Ru(cyclo[CH2CHCHCHCHCH])(PhEt) adsorbed on Ru(0001), PhEt: ethylbenzene | rev-vdW-DF2 | shortest bond from adsorbate Ru to surface Ru: 2.29 Å | nearest surface Ru distance from adsorbate H: 1.92 Å | nearest surface Ru distance from adsorbate C: 2.12 Å | max. C-C bond length (adsorbate): 1.53 Å | maximum C-H bond length within the adsorbate: 1.17 Å | maximum Ru-C bond length within the adsorbate: 2.33 Å